Calculated properties

GGA-PBEsol gives 3C-GeC ((110) plane strained biaxially by -0.75%) a lowest optical phonon at the zone centre (negative if imaginary) of 664.8 cm⁻¹, a mean electronic relative permittivity of 7.875 and a long-wavelength refractive index (mean over directions) of 2.806.
r²SCAN predicts that W<sub>2</sub>Ta (space group P-3m1) has a lowest optical phonon at the zone centre (negative if imaginary) of 152.1 cm⁻¹.
PET-MAD-S 1.6 (machine-learned potential) gives beta-Sn<sub>3</sub>N<sub>4</sub> a lowest optical phonon at the zone centre (negative if imaginary) of 42.13 cm⁻¹.
MACE-MPA-0 (machine-learned potential) gives InAl2GaS6 (space group R3) a lowest optical phonon at the zone centre (negative if imaginary) of 87.66 cm⁻¹.
SevenNet-l3i5 (machine-learned potential) gives a two-dimensional structure of Ge<sub>2</sub>NBr (using the Ge<sub>2</sub>NI cell parameters) a lowest optical phonon at the zone centre (negative if imaginary) of -123.5 cm⁻¹.
LDA predicts that AuSiAs (space group F-43m) has a lowest optical phonon at the zone centre (negative if imaginary) of 145.7 cm⁻¹.
GGA-PBEsol gives a two-dimensional structure of CdBr<sub>2</sub> (in-plane ε<sub>xx</sub> = ε<sub>yy</sub> = +0.75%) a lowest optical phonon at the zone centre (negative if imaginary) of 74.86 cm⁻¹.
r²SCAN predicts that Ga<sub>2</sub>AlAs<sub>3</sub> (space group Imm2) (uniaxial strain ε = +1.6% along [010]) has a lowest optical phonon at the zone centre (negative if imaginary) of 83.52 cm⁻¹.
MACE-MPA-0 (machine-learned potential) gives B2 OsSi ([110], [001] shear strain component = +3%) a lowest optical phonon at the zone centre (negative if imaginary) of 164.8 cm⁻¹.
GGA-PBEsol gives RbN<sub>2</sub> (space group I4/mmm) ((100) plane strained biaxially by +1.5%) a lowest optical phonon at the zone centre (negative if imaginary) of 164.2 cm⁻¹.
GFN1-xTB (tight binding) predicts that Al4P3N (space group P-43m) has a lowest optical phonon at the zone centre (negative if imaginary) of 122.0 cm⁻¹.
r2SCAN+D3(BJ) gives ordered In<sub>0.5</sub>Al<sub>0.5</sub>N (space group P3m1) ((0001) plane strained biaxially by +1%) a lowest optical phonon at the zone centre (negative if imaginary) of 153.3 cm⁻¹, a mean electronic relative permittivity of 5.591 and a long-wavelength refractive index (mean over directions) of 2.364.